Simulation summary

Calculations on Ru on Y's site in rhombohedral YOF (R-3m) (with the pure elements as reservoirs) with hybrid DFT (HSE06) (remark: a hybrid suits this metal reservoir poorly; not checked against measurements) yield a defect formation energy at mid-gap of 9.42 eV, a defect charge state q (EF at midgap) of 0.00 e, an E_form at the VBM (q = +3) of 3.56 eV, an E_form at the VBM (q = +2) of 4.55 eV, an E_form at the VBM (q = +1) of 6.50 eV and an E_form at the VBM (q = 0) of 9.42 eV.